We ran r2SCAN+U on the spinel CdCr2O4(100) surface (Fd-3m) (remark: may be polar) and found that its surface formation energy is 1.7 J/m2.

When the (10-12) surface of Zr4SiC2 (P63/mmc) is calculated with r2SCAN meta-GGA, the work function is 3.1 eV.

When CeGeO4 (I4_1/amd) is calculated with HSE06 hybrid DFT, the net magnetization is 0.0 μB/atom.

When MnP-type MoAs is calculated with DFT (PBEsol), the ΔH_f is -0.3 eV per atom.

When InAsSe (Pnma) is calculated with a search for surface states (r2SCAN+rVV10), the calculated surface electronic gap from a semilocal exchange-correlation functional is 0.91 eV.

When Cd4ZnSe5 (I-4m2) is calculated with r2SCAN+rVV10, the incompressibility is 56 GPa.

We ran r2SCAN+rVV10 on Sc3GaO6 (R-3) and found that its ΔH_f is -3.5 eV per atom.

We ran DD-RSH-CAM with spin-orbit coupling on LiNbO3-type ZnTiO3 (R3c) and found that its calculated band gap E_g is 5.7 eV. In experiments on ZnTiO3 (R-3), the band gap is 3.1 eV.

We ran r2SCAN meta-GGA on NdMgGa (P-62m) and found that its average energy of a set of vacancies is 1.87 eV.

We ran r2SCAN+U on LuTi7V16O32 (I-42m) (remark: the magnetic order is undecided) and found that its site magnetic moment (max.) is 2.11 μ_B, its magnetic polarization J is 0.00 T, its abs((N_↑ − N_↓)/(N_↑ + N_↓)) at E_F is 0.00 % and its energy gain of the FM state over the most stable alternative spin configuration is -185 meV per magnetic atom.

When Ti11HgB24 (R-3m) is calculated with r2SCAN meta-GGA, the ΔH_f is -0.9 eV per atom.

When Ta2Te (P4/nmm) is calculated with vdW-DF3-opt2, the average volume per atom is 21 Å^3/atom.

When Mg8Hg16CSe16S8 (P1) (non-spin-polarized) is calculated with r2SCAN+rVV10, the average volume per atom is 26 Å^3/atom.

We ran r2SCAN meta-GGA on Sc3Bi2P (P-3m1) and found that its calculated band gap E_g is 0.0 eV.

When the Hg4CdSe5(100) surface (I-4m2) is calculated with r2SCAN meta-GGA, the surface formation energy is 0.2 J/m2.

When CsI7 (Cmcm) is calculated with r2SCAN+rVV10, the calculated band gap E_g is 1.0 eV.

We ran r2SCAN meta-GGA on CaB4 (Pnma) and found that its shear modulus of elasticity is 139 GPa and its Young's modulus E is 321 GPa.

We ran r2SCAN meta-GGA on Cu4InP10 (R3m) and found that its shear modulus of elasticity is 42 GPa and its Young's modulus E is 104 GPa.

When ScSnO2 (R-3m) is calculated with r2SCAN meta-GGA, the shear modulus of elasticity is 58 GPa and the Young's modulus E is 151 GPa.

When ZrSnO3 (R-3) is calculated with HSE06+D3, the low-frequency dielectric constant is 16.

When the (20-21) surface of Y2InN (P63/mmc) is calculated with r2SCAN meta-GGA, the surface formation energy is 1.1 J/m2.

When Fe2Ge3O8 (P6_3mc) is calculated with HSE06 hybrid DFT, the calculated direct band gap is 1.94 eV, the calculated density is 5.52 g/cc and the energy above the convex hull of competing phases is 52 meV/atom.

When davemaoite (CaSiO3) (Pm-3m) is calculated with HSE06 hybrid DFT, the calculated band gap E_g is 5.9 eV.

When Zr3TiO8 (P-1) is calculated with HSE06 hybrid DFT, the calculated band gap E_g is 4.8 eV.